r2SCAN meta-GGA gives TiMo5(2 0 1) surface (space group C2/m, No. 12) a surface energy of 3.32 J m⁻².
r2SCAN meta-GGA gives Al2Hf5N3(01-12) surface (space group R-3m, No. 166) a surface energy of 1.77 J m⁻².
r2SCAN meta-GGA gives Heusler Cu2HfAl(3 3 1) surface a surface energy of 2.01 J m⁻².
r2SCAN meta-GGA predicts that D03 Fe3Ga(1 1 0) surface has a surface energy of 1.87 J m⁻².
r2SCAN meta-GGA gives Mg2CdSe3(3 3 -1) surface (space group Cc, No. 9) a surface energy of 0.48 J m⁻².
r2SCAN meta-GGA gives Cd4OS3(2 2 1) surface (space group P-43m, No. 215) a surface energy of 0.60 J m⁻².
r2SCAN meta-GGA predicts that Mn3FeCo4(1 1 1) surface (space group P4/mmm, No. 123) has a surface energy of 2.66 J m⁻².
r2SCAN meta-GGA predicts that the (010) surface of LuFe4Ge2 (space group Pnnm) has a surface energy of 1.90 J m⁻².
r2SCAN meta-GGA predicts that Er2MgSi2(1 1 0) surface (space group P4/mbm, No. 127) has a surface energy of 1.53 J m⁻².
r2SCAN meta-GGA predicts that LiBaAlF6(1 0 2) surface (space group P2_1/c, No. 14) has a surface energy of 0.55 J m⁻².
r2SCAN meta-GGA gives the (102) surface of Ca5Hg3 (space group I4/mcm) a surface energy of 0.59 J m⁻².
r2SCAN+rVV10 predicts that Cu2TeCl(0 0 1) surface (space group P4mm, No. 99) has a surface energy of 0.15 J m⁻².
r2SCAN meta-GGA predicts that NaBiF4(1 1 2) surface (space group P4/mmm, No. 123) has a surface energy of 0.39 J m⁻².
r2SCAN meta-GGA gives Ba2Zn3As2O2(1 1 8) surface (space group I4/mmm, No. 139) a surface energy of 0.70 J m⁻².
r2SCAN meta-GGA predicts that TiMo3(1 1 2) surface (space group Immm, No. 71) has a surface energy of 2.78 J m⁻².
r2SCAN meta-GGA gives Pt6Cu5Ge(0 1 0) surface (space group Cmmm, No. 65) a surface energy of 1.79 J m⁻².
r2SCAN+rVV10 gives CaBi2(1 1 1) surface (space group Cmcm, No. 63) (remark: perhaps lowered by a distortion) a surface energy of 0.63 J m⁻².
r2SCAN meta-GGA gives Fe13Ge3(3 1 0) surface (space group Pm-3m, No. 221) a surface energy of 2.02 J m⁻².
r2SCAN meta-GGA predicts that ThCuAs2(1 0 3) surface (space group P4/nmm, No. 129) (remark: perhaps lowered by a distortion) has a surface energy of 1.01 J m⁻².
r2SCAN meta-GGA predicts that the (132) surface of CdZn4S5 (space group I-4) has a surface energy of 0.53 J m⁻².
r2SCAN meta-GGA gives the (11-1) surface of Mg3Ga2Se6 (space group C2) a surface energy of 0.49 J m⁻².
r2SCAN meta-GGA predicts that Cd2Ge2As3N(2 1 0) surface (space group C2, No. 5) has a surface energy of 0.64 J m⁻².
r2SCAN meta-GGA predicts that the (010) surface of NiTeO4 (space group P21/c) has a surface energy of 1.14 J m⁻².
r2SCAN meta-GGA gives AlOF(0 1 0) surface (space group Pnma, No. 62) a surface energy of 0.47 J m⁻².
r2SCAN meta-GGA gives Fe3Si(1 1 1) surface (space group Fm-3m, No. 225) a surface energy of 2.38 J m⁻².
r2SCAN meta-GGA gives Fe2Co3(0 0 1) surface (space group I4/mmm, No. 139) a surface energy of 2.82 J m⁻².
r2SCAN meta-GGA gives FeCo6Ga3(1 0 0) surface (space group P2_1/m, No. 11) a surface energy of 1.95 J m⁻².
r2SCAN meta-GGA predicts that cubic In2Ge2O7(1 1 0) surface has a surface energy of 1.31 J m⁻².
r2SCAN meta-GGA gives Cu27Ag13(0 1 2) surface (space group P1, No. 1) a surface energy of 1.31 J m⁻².
r2SCAN meta-GGA gives Ba3Ga4O9(0 0 1) surface (space group P-1, No. 2) a surface energy of 0.81 J m⁻².
r2SCAN meta-GGA predicts that CaGa4O7(3 1 -1) surface (space group C2/c, No. 15) has a surface energy of 1.12 J m⁻².
r2SCAN+rVV10 predicts that the (313) surface of InGa2N3 (space group Cm) has a surface energy of 1.81 J m⁻².